Calculations on Sr5In2N4 (Cmce) with DFT-r2SCAN yield an elastic constant C44 of 42.3 GPa, an elastic constant C55 of 42.0 GPa and an elastic constant C66 of 31.3 GPa.
With r2SCAN shifted to the HSE06 gap, we obtain for Tl4Mg3SnF12 (Im-3m) an absorption threshold for vertical transitions at α = 10 μm⁻¹ of 4.44 eV, an α_direct at λ = 589 nm of 0.00 per μm and a photovoltaic efficiency limit of a 0.5 μm film from direct optical transitions of 0.0 %.
With DFT-r2SCAN, we obtain for TaRhAu (Imm2) an average imaginary part of the interband relative permittivity (800–2500 nm) of 20.
With r2SCAN+rVV10, we obtain for AuAlS2 (Ibam) an intralayer electron effective mass of 0.31 mₑ, a conduction-band density-of-states effective mass of 0.58 mₑ, an effective density of states for electrons at room temperature of 1.1e+19 cm⁻³, an energy separation between the two lowest conduction bands of 0.00 eV, an effective mass of holes of 0.31 mₑ and an intralayer hole effective mass of 0.25 mₑ.
With DFT-r2SCAN, we obtain for CrAl (P4/nmm) (remark: With all its spins parallel, the crystal lies 138 meV per spin above this order in r2SCAN, which is far less than in the model. So its spins don't follow the model, and none of these values can be relied on) an average spin moment per Cr atom including induced moments of 2.01 μ_B.
Calculations on W3Te2Se4 (P3m1) with r2SCAN shifted to the HSE06 gap+SOC yield a refractive index extrapolated to infinite wavelength of 3.57, a high-frequency dielectric constant ε∞ of 12.7, a real refractive index (589 nm) of 4.19, a double refraction at long wavelengths of 0.793, a Δn(589 nm) of 1.230 and an absorption threshold for vertical transitions at α = 1 μm⁻¹ of 1.38 eV.
With DFT-r2SCAN, we obtain for CaMg2Ga4 (C2/c) a nearest-neighbour spacing d(Ga–Ga) of 2.48 Å, a NN Mg–Ga separation of 2.79 Å and a NN Ca–Ga separation of 3.19 Å.
With DFT-r2SCAN, we obtain for Al(TeO3)F (P2_1/c) an elastic constant C11 of 119 GPa, an elastic constant C12 of 42.6 GPa, an elastic constant C13 of 64.6 GPa, an elastic constant C22 of 148 GPa, an elastic constant C23 of 61.3 GPa and an elastic constant C33 of 257 GPa.
Calculations on C6H3N3O2S (P2_1/c) with r2SCAN+rVV10 yield an a-axis hole effective mass of 3.0 mₑ, a mh* along b of 6.9 mₑ and a hole effective mass mh* normal to the (001) plane of 45 mₑ.
Calculations on Eu8In3 (P-1) with DFT-r2SCAN yield a rigidity modulus of 13.9 GPa, a tensile modulus of 34.8 GPa, a Poisson's ratio σ of 0.25, a D_calc of 6.71 g/cc, a bulk modulus (K) of 23.4 GPa and an A^U of 0.54.
Calculations on HfVInC (P6_3mc) with r2SCAN+SOC yield an orbital magnetic moment of vanadium with spins along c of -0.009 μ_B and a local orbital moment on V for spin quantisation along the a axis of -0.024 μ_B.
Calculations on C6H9N5O4 (P-1) with r2SCAN+rVV10 yield an elastic constant C44 of 10.3 GPa, an elastic constant C55 of 12.6 GPa, an elastic constant C66 of 9.4 GPa, an elastic constant C14 of -4.8 GPa, an elastic constant C15 of -2.8 GPa and an elastic constant C16 of 8.3 GPa.